Computed values

formula	space group	case	theory	result
monoclinic niobium(IV) telluride	-	+2.25% axial strain along [010] at fixed cross-section	SCAN	DOS within ~0.2 eV of E_F 0.414 states/eV per atom
Zn5CdSnO8	Immm	-	r²SCAN	ΔH_f -1.51 eV atom⁻¹